| formula | case | functional | remark | result |
|---|---|---|---|---|
| vitreous GeO2 | reaction Ge-O + HBr → Ge-Br + H-O of one molecule with one Ge-O bond, one bond chosen for product stability, 1.74 Å long, coordination 4 O at the attacked Ge and 2 Ge at the leaving O, angle at that O 136° | PBE0-D3(BJ) on r2SCAN+rVV10 geometries | the same calculation in r2SCAN+rVV10 missed its lab check on reaction energies; a learned potential made the glass; the attacked bond doesn't fully break | energy change on reaction, starting from the free gas and the gas-free glass (negative when favoured) -1.05 eV |
| formation of Mo(NH2)I3* and H* from Mo(NH3)I3* on the Mo/N-terminated β-Mo2N(001) slab | - | RPBE//rev-vdW-DF2 | this method puts whole depositions too far uphill; close to its periodic image, so may depend on the cell's size; the program warned about an electronic state | Δ_rE for separately adsorbed species -1.02 eV |
| otherwise clean GaN(10-10), with one In atom in the nearest like top site that isn't bonded to the site | reaction CH3* + H* → CH4(g) (recombinative desorption) at two bonded surface atoms (Ga-CH3 and N-H), 1.32 nm² cell | ωB97M-V//r2SCAN+rVV10 | not checked against measurements | reaction energy to the separated products 1.75 eV; reaction energy to the adsorbed products, before desorption 1.46 eV; energy required to desorb the gaseous product 0.28 eV |
| adsorbate-free In2O3(111) (bixbyite) | ligand transfer O* + MoF6 → O-MoF5* + F*, which hands F to a top In atom (originally bonded to 5 O), cell area 1.78 nm² | r2SCAN+rVV10 | not checked against measurements; the ligand ends on another atom | energy of reaction, separated reactants to product -2.21 eV |
| CH3OH* → CH3O* + H* on Al/Cu-terminated η2-CuAl(001) (axes b < c < a) | - | r2SCAN+rVV10//rev-vdW-DF2 | not checked against measurements | Δ_rE for separately adsorbed species -0.65 eV |
| the reaction Rh(C2H4)2* → Rh(C2H4)* + C2H4* on Al/Rh-terminated RhAl(110) precovered with 5.9 AlCl per nm² | 1.01 nm² cell | r2SCAN+rVV10//rev-vdW-DF2 | this method puts whole depositions too far uphill; an adsorbed state may be short-lived | Δ_rE for separately adsorbed species -0.80 eV |
| vitreous Y2Si2O7 | reaction Si-O + HF → Si-F + H-O of one molecule with one Si-O bond, single typical site: bond length 1.67 Å, Si under attack with 4 O neighbors, departing O with 2 Si neighbors and a bond angle of 123° | PBE0-D3(BJ) on r2SCAN+rVV10 geometries | the same calculation in r2SCAN+rVV10 missed its lab check on reaction energies; a learned potential made the glass; other bonds change too; the search is unsure in glasses with a metal | energy change on reaction, starting from the free gas and the gas-free glass (negative when favoured) 0.27 eV |
| the reaction cyclo[CCHCHCHCH]* → cyclo[CCCHCHCH]* + H* on Rh(100) | - | rev-vdW-DF2 | not checked against measurements | Δ_rE for separately adsorbed species 0.10 eV |
| SiClI(a) → SiI(a) + Cl(a) on the Si-terminated (110) face of Mo5Si3 | - | RPBE//rev-vdW-DF2 | not checked against measurements | Δ_rE for separately adsorbed species -0.29 eV |
| Si0.5Ge0.5(100)-(2×1), with one H on each dimer atom | etch step (*Ge)2(*SiH)Ge• + ClF3(g) → (*Ge)2(*SiH)GeF + ClF2(g) (the dangling bond taking F from ClF3), 1.22 nm² cell | rev-vdW-DF2//r2SCAN+rVV10 | not checked against measurements; one random arrangement of the alloy; other bonds change too | energy change on forming the adsorbed products from the separated reactants -4.80 eV |
| reaction Ni(cyclo[C(CHCH3)CHCHCHCH])(EtCp)* → Ni(EtCp)* + cyclo[C(CHCH3)CHCHCHCH]* on Al-terminated Ni2Al3(10-11) | - | RPBE//rev-vdW-DF2 | this method puts whole depositions too far uphill | Δ_rE for separately adsorbed species -1.16 eV |
| CH3OH* → CH3O* + H* on Ru(10-15) with 1.2 chd per nm² | 1.69 nm² cell, chd: 1,3-cyclohexadiene | optB88-vdW//rev-vdW-DF2 | not checked against measurements | Δ_rE for separately adsorbed species -0.88 eV |
| elementary step AlH3Cl* → AlH3* + Cl* at the Al/Ru-terminated (110) surface of RuAl | - | optB88-vdW//rev-vdW-DF2 | this method puts whole depositions too far uphill | Δ_rE for separately adsorbed species -0.34 eV |
| clean (0001)-oriented surface of La2O3 in the hexagonal phase | ligand transfer O* + Hhfac → O-H* + hfac*, which hands hfac to a top La atom (originally bonded to 6 O), cell area 1.20 nm² | RPBE//r2SCAN+rVV10 | not checked against measurements | energy of reaction, separated reactants to product -0.85 eV |
| a-SiO2 (4.1 OH/nm²) | reaction O-H* + O-PO(OMe)2* → (O)2PO(OMe)* + MeOH (later ligand exchange; following O-H* + PO(OMe)3 → O-PO(OMe)2* + MeOH; the grafted P is bonded to one O of the surface), simulation cell of area 1.45 nm² | RPBE//r2SCAN+rVV10 | not checked against measurements; one patch of a glass that a learned potential made | reaction energy to the separated products 0.40 eV; ΔE_rxn to the separated products at the best site found 0.30 eV; reaction energy to the adsorbed products, before desorption 0.38 eV; ΔE_des (gaseous product) 0.02 eV |
| Si(100)-(2×1):H with one H per dimer atom | etch step (*Si)2(*SiH)CH + H2O2(g) → (*Si)(*SiH)CH(OH) + *Si(OH) (H2O2 breaking the C-Si back bond; C in place of the reacting Si atom), in-plane cell area of 1.18 nm² | rev-vdW-DF2//r2SCAN+rVV10 | not checked against measurements | relative energy of the product (separated reactants = 0) -2.59 eV |
| the reaction CH3C(CH2)NH2* → CH3C(CH)NH2* + H* on Pt(111) | - | RPBE//rev-vdW-DF2 | not checked against measurements | Δ_rE for separately adsorbed species 0.28 eV |
| reaction Al(N(CH3)2)2F* → Al(N(CH3)2)F* + N(CH3)2* on Al-terminated D023-ZrAl3(110) | - | optB88-vdW//rev-vdW-DF2 | this method puts whole depositions too far uphill | Δ_rE for separately adsorbed species -0.07 eV |
| Al(CH3)3Cl_ads + NiCl_ads → Al(CH3)2Cl_ads + Ni(CH3)Cl_ads over Ni(111) | - | RPBE//rev-vdW-DF2 | this method puts whole depositions too far uphill; a bond is so stretched that an adsorbate may be little more than its pieces; a pose with a barely broken bond is lower | Δ_rE for separately adsorbed species -0.56 eV |
| bare TaC(100) | etch step SF6(g) → 2 F (each on 1 Ta) + SF4 (on 1 Ta), where the SF4 is held only through its F, with no bond from its S to the surface (SF6 breaking its S-F bond), 1.29 nm² cell | r2SCAN+rVV10 | not checked against measurements | energy of reaction, separated reactants to product -5.61 eV |
| the reaction (Cp)* → cyclo[CCHCHCHCH]* + H* on Al/Cu-terminated θ-CuAl2(101) | - | r2SCAN+rVV10//rev-vdW-DF2 | not checked against measurements | Δ_rE for separately adsorbed species 0.29 eV |
| the reaction Al(CH3CH(CH2)CH3)3Br* + TaBr4* → Al(CH3CH(CH2)CH3)2Br* + Ta(CH3CH(CH2)CH3)Br4* on Al-terminated Al3Ta(110) | - | rev-vdW-DF2 | this method puts whole depositions too far uphill | Δ_rE for separately adsorbed species 0.63 eV |
| hydroxylated α-Al2O3(0001), with 15.3 bridging OH per nm² | reaction O-H* + O-Zr(OH)3* → (O)2Zr(OH)2* + H2O (condensation; following O-H* + ZrCl4 → O-ZrCl3* + HCl and then O-ZrCl3* + H2O → O-ZrCl2(OH)* + HCl and then O-ZrCl2(OH)* + H2O → O-ZrCl(OH)2* + HCl and then O-ZrCl(OH)2* + H2O → O-Zr(OH)3* + HCl; the grafted Zr is bonded to one O and two OH of the surface), 1.37 nm² cell | r2SCAN+rVV10 | not checked against measurements | reaction energy to the separated products 1.45 eV; ΔE_rxn to the separated products at the best site found 1.10 eV; reaction energy to the adsorbed products, before desorption 0.35 eV; ΔE_des (gaseous product) 1.09 eV |
| low-k organosilicate glass (SiCOH) with a 1:1 CH3:Si ratio (Si22C22O33H66 supercell) | reaction Si-CH3 + CH3OH → Si-OCH3 + CH4 of one molecule with one Si-CH3 bond, one site picked for a low-lying TS, d(Si–C) = 1.85 Å, attacked Si bound to 2 O + 2 C, leaving C to 3 H + 1 Si, ∠Si–C–X = 111°, 111°, 112° | r2SCAN on r2SCAN+rVV10 geometries | the same calculation in r2SCAN+rVV10 missed its lab check on reaction energies; the glass is a bond-switching model | reaction energy (relative to the gas-phase molecule and pristine glass, by-product in the gas phase, negative if exothermic) -1.23 eV |
| the reaction CC(O)CCHO* + O* → CC(O)CCO* + OH* on Ir(100) | - | optB88-vdW//rev-vdW-DF2 | not checked against measurements | Δ_rE for separately adsorbed species 0.15 eV |
| fluorinated β-Ga2O3(010), with 11.6 F per nm² | ligand transfer F* + AlCl(CH3)2 → Cl* + AlF(CH3)2, which hands Cl to a top Ga atom (originally bonded to 3 F and 2 O; already with 1 Cl in place of as many F), 1.37 nm² cell | r2SCAN+rVV10 | not checked against measurements; other bonds change too; the ligand ends on another atom; the surface is metastable, as it has a lower form | reaction energy from the deepest bound state found to the separated products 2.42 eV |
| (0001) surface of β-Si3N4 terminated by NH2 (6.0 nm⁻²) and NH (6.0 nm⁻²) | etch step (*N)2SiF2 + CHF3(g) → (*N)SiF3 + *N(CHF2) (CHF3 breaking the Si-N back bond; once the site has reacted with 1 HF; the site also has a dative bond to *NH2), in-plane cell area of 1.50 nm² | rev-vdW-DF2//r2SCAN+rVV10 | not checked against measurements; other bonds change too | reaction energy E_rxn of product formation at the best site located, referenced to infinitely separated reactants -0.04 eV |
| the reaction CO* → C* + O* on Al-terminated NiAl(100) | - | optB88-vdW//rev-vdW-DF2 | not checked against measurements | Δ_rE for separately adsorbed species -1.84 eV |
| (001)-(2×1) surface of Ge, clean away from the reaction site | reaction PHC(CH3)3* → PC(CH3)3* + H* (decomposition of an adsorbed fragment; the group's H moves to a surface Ge atom that is bonded to its site, and its P atom bonds to a surface Ge atom that is bonded to its site) at neighbouring atoms of two dimers in one row (Ge-PHC(CH3)3 and Ge-H), surface supercell of 2.56 nm² | rev-vdW-DF2//r2SCAN+rVV10 | not checked against measurements | E_rxn 0.17 eV; ΔE_r to the product at the lowest-energy site found 0.22 eV |
| vitreous LaAlO3 | reaction La-O + H2 → La-H + H-O of one molecule with one La-O bond, for one 2.4 Å bond chosen for a low-energy transition state, attacked La bonded to 7 O, leaving O bonded to 1 Al and 2 La at 102° and 125° to that bond | r2SCAN on r2SCAN+rVV10 geometries | the same calculation in r2SCAN+rVV10 missed its lab check on reaction energies; a learned potential made the glass; other bonds change too; the search is unsure in glasses with a metal | energy change on reaction, starting from the free gas and the gas-free glass (negative when favoured) 0.15 eV |
| CH3OH(ad) → CH2OH(ad) + H(ad) on Mo(110) with toluene precoverage 1.1 nm⁻² | A = 1.75 nm² | rev-vdW-DF2 | not checked against measurements | Δ_rE for separately adsorbed species -0.42 eV |
| H transfer from adsorbed SiHBr to the Mo/Si-terminated tetragonal MoSi2(110) surface to give SiBr* and H* | - | optB88-vdW//rev-vdW-DF2 | not checked against measurements | Δ_rE for separately adsorbed species -0.07 eV |